Computed values

Compound	Case	Theory	Remark	Result
anatase TiO2 with 1 Dy for Ti and 1 interstitial H in 16 formula units	lowest arrangement found, stress-free, space group Pm	r2SCAN+rVV10	not checked against measurements	mean bond length of Ti 1.944 Å; effective coordination number of Ti 5.8; mean bond length of Dy 2.180 Å; effective coordination number of Dy 5.9; mean bond length of H 0.972 Å; effective coordination number of H 1
rutile-type TiO2 incorporating 1 Zn on the Ti sublattice and 1 Zn in the interstices per 16 formula units	most stable configuration found, cell and ions fully relaxed, Cm symmetry	r2SCAN+rVV10	not checked against measurements; the rutile cell can't hold a distortion that may lower it	mean bond length of Ti 1.947 Å; shortest bond of Ti 1.812 Å; effective coordination number of Ti 5.6; largest displacement of Ti from its ideal site 0.29 Å; mean bond length of Zn 1.999 Å; shortest bond of Zn 1.886 Å
Ti-site co-substituted BaTiO3 perovskite (1 Zn + 2 Ta, 8-f.u. cell)	most stable configuration found, cell and ions fully relaxed, Cm symmetry	r2SCAN+rVV10	not checked against measurements	mean bond length of Ti 1.948 Å; shortest bond of Ti 1.826 Å; effective coordination number of Ti 5.1; largest displacement of Ti from its ideal site 0.21 Å; largest displacement of O from its ideal site 0.15 Å
α-PbO2-type TiO2 with 2 W for Ti and 1 Ti vacancy in 16 formula units	lowest in energy of the arrangements tried, cell shape and volume relaxed, space group C2	r2SCAN+rVV10	not checked against measurements; the α-PbO2-type cell's phonons weren't tested	mean bond length of Ti 1.936 Å; effective coordination number of Ti 5.4; mean bond length of W 1.879 Å; effective coordination number of W 5.2